Calculated properties

transition-state theory on rev-vdW-DF2//r2SCAN+rVV10 run on amorphous Al2O3 with 7.2 OH per nm², Mo(CO)6 adsorbed on a full inhibitor layer of pyridine (bound by pyridine → pyridine*; 0.9 per nm²), 1.11 nm² cell, gas at 10 Pa (remark: not checked against measurements; one patch of a glass that a learned potential made; the slab has a lower form; with estimated vibrations) finished: lg θ_eq for molecular adsorption at 250 °C, with no reactions considered = -6.6
transition-state theory on r2SCAN+rVV10 run on amorphous SiO2 with 4.1 OH/nm², bis(ethylcyclopentadienyl)ruthenium adsorbed on a full inhibitor layer of butyltrihydroxysilane (bound by Si(nBu)(OH)3 + H* → SiC4H11O2* + H2O; 2.8 per nm²), 1.45 nm² cell, gas at 10 Pa (remark: not checked against measurements; one patch of a glass that a learned potential made; the slab has a lower form; with estimated vibrations) finished: lg θ_eq for molecular adsorption at 250 °C, with no reactions considered = -6.7
transition-state theory on ωB97M-V//r2SCAN+rVV10 run on amorphous Si3N4 with 4.3 NH2 and 4.3 NH per nm², WF6 adsorbed, 1.16 nm² cell, gas at 10 Pa (remark: not checked against measurements; one patch of a glass that a learned potential made; the adsorbed molecule has a nearly broken bond; the slab has a lower form) finished: lg θ_eq for molecular adsorption at 250 °C, with no reactions considered = -3.3
transition-state theory on HSE06-D3(BJ)//r2SCAN+rVV10 run on amorphous Ta2O5 with 4.7 OH/nm², MoO2Cl2 adsorbed on a full inhibitor layer of acetic acid (bound by AcOH + OH* → C2H3O2* + H2O; 3.9 per nm²), less one molecule per cell,, 1.27 nm² cell, gas at 10 Pa (remark: not checked against measurements; one patch of a glass that a learned potential made; the slab has a lower form; with estimated vibrations) finished: lg θ_eq for molecular adsorption at 400 °C, with no reactions considered = -0.6
transition-state theory on r2SCAN+rVV10 run on clean Pt(111), HfCl4 adsorbed on a full inhibitor layer of (dimethylamino)trimethylsilane (bound by SiMe3(NMe2) → SiC5H14N* + ½ H2; 1.8 per nm²), less one molecule per cell,, 1.67 nm² cell, gas at 10 Pa (remark: not checked against measurements; with estimated vibrations) finished: lg θ_eq for molecular adsorption at 250 °C, with no reactions considered = 0.0
transition-state theory on rev-vdW-DF2//r2SCAN+rVV10 run on clean Mo(110), bis(ethylcyclopentadienyl)ruthenium adsorbed on a full inhibitor layer of acetylacetone (enol) (bound by Hacac → C5H7O2* + ½ H2; 3.3 per nm²), less one molecule per cell,, 1.54 nm² cell, gas at 10 Pa (remark: not checked against measurements; with estimated vibrations) finished: lg θ_eq for molecular adsorption at 250 °C, with no reactions considered = -8.2
transition-state theory on r2SCAN+rVV10 run on TiN(100) (clean surface), aniline adsorbed, 1.16 nm² cell, gas at 10 Pa (remark: not checked against measurements) finished: lg θ_eq for molecular adsorption at 250 °C, with no reactions considered = -1.3
transition-state theory on HSE06-D3(BJ)//r2SCAN+rVV10 run on amorphous HfO2 with 6.7 OH per nm², (tert-butyl)(dimethylamino)dimethylsilane adsorbed, 1.19 nm² cell, gas at 10 Pa (remark: not checked against measurements; one patch of a glass that a learned potential made) finished: lg θ_eq for molecular adsorption at 250 °C, with no reactions considered = -3.3
transition-state theory on optB88-vdW//r2SCAN+rVV10 run on bare Ru(0001), tricarbonyl(2,3-dimethylbutadiene)ruthenium adsorbed on a full inhibitor layer of butanethiol (bound by BuSH → C4H9S* + ½ H2; 5.7 per nm²), 1.57 nm² cell, gas at 10 Pa (remark: not checked against measurements; with estimated vibrations) finished: lg θ_eq for molecular adsorption at 250 °C, with no reactions considered = -9.3
transition-state theory on rev-vdW-DF2//r2SCAN+rVV10 run on H-capped silicon (100)-(2×1) surface, one H on each atom of the dimers, GeCl4 adsorbed, 1.18 nm² cell, gas at 10 Pa (remark: not checked against measurements) finished: lg θ_eq for molecular adsorption at 250 °C, with no reactions considered = -9.6
transition-state theory on r2SCAN+rVV10 run on amorphous TiO2 with 4.1 OH/nm², tricarbonyl(trimethylenemethane)ruthenium adsorbed on a full inhibitor layer of 3-hexyne (bound by hexyne + H* → C6H11*; 2.7 per nm²), less one molecule per cell,, 1.46 nm² cell, gas at 10 Pa (remark: not checked against measurements; one patch of a glass that a learned potential made; with estimated vibrations) finished: lg θ_eq for molecular adsorption at 250 °C, with no reactions considered = -7.6
transition-state theory on optB88-vdW//r2SCAN+rVV10 run on bare C54-TiSi2(001), HfI4 adsorbed, 1.57 nm² cell, gas at 10 Pa (remark: not checked against measurements; the slab has a lower form) finished: lg θ_eq for molecular adsorption at 250 °C, with no reactions considered = 0.0
transition-state theory on optB88-vdW//r2SCAN+rVV10 run on bare Cu(111), tricarbonyl(1,3-cyclohexadiene)ruthenium adsorbed, 0.88 nm² cell, gas at 10 Pa (remark: not checked against measurements; a lower, reacted state exists) finished: lg θ_eq for molecular adsorption at 250 °C, with no reactions considered = -8.4
transition-state theory on optB88-vdW//r2SCAN+rVV10 run on clean W(110), tetrakis(dimethylamido)hafnium adsorbed on a full inhibitor layer of chlorotrimethylsilane (bound by SiMe3Cl → SiC3H9* + Cl*; 2.0 per nm²), 1.48 nm² cell, gas at 10 Pa (remark: not checked against measurements; the inhibitors move aside, over an unknown barrier; with estimated vibrations) finished: lg θ_eq for molecular adsorption at 250 °C, with no reactions considered = -5.2
transition-state theory on r2SCAN+rVV10 run on Cu2O(100) with a bridging OH density of 5.6 nm⁻², as a model of the native oxide on Cu, bis(tert-butylimido)bis(dimethylamido)molybdenum adsorbed, 1.43 nm² cell, gas at 10 Pa (remark: not checked against measurements) finished: lg θ_eq for molecular adsorption at 250 °C, with no reactions considered = -4.7
transition-state theory on rev-vdW-DF2//r2SCAN+rVV10 run on clean Co(0001), HfCl4 adsorbed on a full inhibitor layer of butanal (bound by butanal → C4H7O* + ½ H2; 6.1 per nm²), 1.47 nm² cell, gas at 10 Pa (remark: not checked against measurements; with estimated vibrations) finished: lg θ_eq for molecular adsorption at 250 °C, with no reactions considered = -10.5
transition-state theory on r2SCAN+rVV10 run on clean Rh(111), MoCl5 adsorbed, 0.99 nm² cell, gas at 10 Pa (remark: r2SCAN+rVV10's magnetism here may be an artefact) finished: lg θ_eq for molecular adsorption at 250 °C, with no reactions considered = 0.0